Calculated properties

MACE-MPA-0 (machine-learned potential) run on In6Ga6As11P (Amm2, no. 38) finished: energy of formation = -0.22 eV/atom
HSE06 run on RbNaHg2Br6 (R-3) (remark: doubtful: it includes the strain energy of another functional's geometry) finished: energy of formation = -1.10 eV/atom
HSE06 run on Sr2Zn3InGe4 (P-4m2, no. 115) (remark: doubtful: it includes the strain energy of another functional's geometry) finished: energy of formation = -0.34 eV/atom
r2SCAN+SOC run on CaSc2Pt3 (P4/mmm, no. 123) (remark: doubtful: it includes the strain energy of another functional's geometry) finished: energy of formation = -1.19 eV/atom
BLYP+D3(BJ) run on CsMgBi (P4/nmm, no. 129) (remark: doubtful: it includes the strain energy of another functional's geometry) finished: energy of formation = -0.64 eV/atom
MACE-MPA-0 (machine-learned potential) run on RhPt2Cu5 (I4/mmm, no. 139) finished: energy of formation = -0.07 eV/atom
MS1 run on Cd2SnSiP4 (I-4) (remark: doubtful: it includes the strain energy of another functional's geometry) finished: energy of formation = -0.15 eV/atom
vdW-DF3-opt1 run on TaWMo4RuIr (Pmm2, no. 25) finished: energy of formation = -0.08 eV/atom